With r2SCAN with HSE06's shift, we obtain for melt-quenched amorphous Sn₀.₅₃Hf₀.₂₃In₀.₁₇Ga₀.₀₇O₁.₈₈ (remark: a learned potential made the glass) a RI at 633 nm of 2.061.
With r2SCAN+rVV10, we obtain for melt-quenched amorphous Sb₀.₄₅Te₀.₅₅ (remark: a learned potential made the glass) a ρ of 5.880 g/cc, a Young's modulus E of 21.0 GPa, a mean number of nearest neighbours of 2.67, a bond length averaged over all bonds of 2.897 angstrom and a per-atom formation energy of 0.0108 eV per atom.
Calculations on amorphous Si50Mg27Y23 oxide with r2SCAN+rVV10 (remark: a learned potential made the glass) yield a ρ of 3.391 g/cc, a Young's modulus E of 101 GPa, an average cation coordination of 4.83, a bond length averaged over all bonds of 1.951 angstrom and a per-atom formation energy of -3.20 eV per atom.
Calculations on amorphous Si52Sr35Al13 oxide with r2SCAN with HSE06's shift (remark: a learned potential made the glass) yield a theoretical Tauc gap of 6.07 eV and a RI at 633 nm of 1.600.